Simulation summary

| Compound | System | Method | Remark | Intensity-weighted harmonic frequency ΣI_iω_i/ΣI_i [cm-1] |
|---|---|---|---|---|
| α-cristobalite SiO2(101) with a single-silanol density of 4.9 nm⁻² | band of the antisymmetric C-H stretch of CH3 bonded to N (the higher in wavenumber of 2 such; 6 modes per cell) at the reacting site after the step B-O-H* + Hf(NMe2)4 → B-O-Hf(NMe2)3* + HNMe2 (earlier: BCl3 binds at O-H and loses Cl as HCl, then H2O replaces the grafted group's Cl with OH, releasing HCl (twice)), computational cell 1.6 nm² in area | rev-vdW-DF2 | such values missed their lab check in r2SCAN+rVV10; the product may have lower forms | 2974 |